- Pd$_4$Se (space group P$\bar{4}$2$_1$c), (112) surface, slab: large: RPBE RPBE adsorption energy of H -0.39 eV, RPBE adsorption energy of S -1.21 eV, RPBE adsorption energy difference E$_{ads}$(H) − E$_{ads}$(S) 0.82 eV
- Nb$_4$NiGa (space group P4/mcc), (211) surface: RPBE RPBE adsorption energy of H -0.88 eV, RPBE adsorption energy of N -2.23 eV, RPBE adsorption energy difference E$_{ads}$(H) − E$_{ads}$(N) 1.35 eV
- Nb2AlC MAX phase (space group P63/mmc), (10-10) surface: RPBE RPBE adsorption energy of H -0.528 eV
- NiAs-type CuSn (space group P6$_3$/mmc), (11$\bar{2}$2) surface, slab: large: RPBE RPBE adsorption energy of H 0.26 eV
- Hf$_4$BN$_2$ (space group R$\bar{3}$m), (0001) surface, slab: large: RPBE RPBE adsorption energy of H -1.23 eV
- LaNi$_2$Rh$_3$ (space group P6/mmm), (10$\bar{1}$0) surface: RPBE RPBE adsorption energy of H -0.53 eV, ΔE$_{ads}$(CH$_3$) at the RPBE level 0.41 eV, energy of adsorption of H minus that of CH$_3$ using the Hammer–Hansen–Nørskov revised PBE (RPBE) functional -0.94 eV
- NiCuAl (space group Cmcm), (010) surface: RPBE RPBE adsorption energy of H -0.40 eV
- InMo$_3$Se$_3$ (space group P6$_3$/m), (10$\bar{1}$0) surface: RPBE (remark: relaxed again to a volume 13% larger than its try's) RPBE adsorption energy of H 0.57 eV